Simulation summary

| formula | space group | system | method | remark | average outward breathing displacement of the defect's nearest neighbours [Å] | maximum atomic displacement in the host lattice [Å] |
|---|---|---|---|---|---|---|
| InCu3O2 | R-3m | neutral O vacancy, 24-atom cell | DFT-PBEsol | - | -0.042 | 1.135 |
| Al4GeO8 | C2/m | neutral Al vacancy (4-fold site), 26-atom cell | DFT-r2SCAN | - | 0.149 | 0.270 |
| Ni2Si | Pnma | neutral Si vacancy defect (VSi), 24 atoms per supercell | DFT-PBEsol | - | -0.019 | 0.185 |
| ordered Sn0.25Si0.25Ge0.5 | P1 | neutral Sn vacancy defect (VSn) (site 2 of 3), 24 atoms per supercell | DFT-PBE | doubtful: the cell, or its vacuum, may be too small for this result | 0.022 | 0.713 |
| CoPd | R-3m | neutral Pd-on-Co antisite, 32-atom cell | DFT-PBE | - | 0.053 | 0.057 |
| InGaAlSb2As | Pm | neutral As-on-Sb antisite (site 2 of 4), 24-atom cell | DFT-r2SCAN | - | -0.121 | 0.146 |
| ordered Sc0.8In0.2N | C2/m | neutral N vacancy defect (VN) (next to 2 In and 4 Sc), 30 atoms per supercell | DFT-PBE | - | 0.049 | 0.139 |
| MoNbN2 | P6_3/mmc | neutral Nb-on-Mo antisite (NbMo), 32 atoms per supercell | DFT-PBE | - | 0.014 | 0.016 |
| rock-salt HfN | Fm-3m | neutral N vacancy defect (VN), 32 atoms per supercell | DFT-PBEsol | - | 0.003 | 0.023 |
| BiSb3S2Te4 | Cm | neutral Bi-on-Te antisite (BiTe) (site 3 of 4), 30 atoms per supercell | PBE+D3(BJ) | - | -0.030 | 0.203 |
| Sn4As3 | R-3m | neutral As vacancy defect (VAs) (site 1 of 2), 28 atoms per supercell | DFT-r2SCAN | - | -0.040 | 0.103 |
| InGa3Se2S2 | P3m1 | neutral Se vacancy (site 1 of 2), 32-atom cell | PBE+D3(BJ) | - | -0.205 | 0.211 |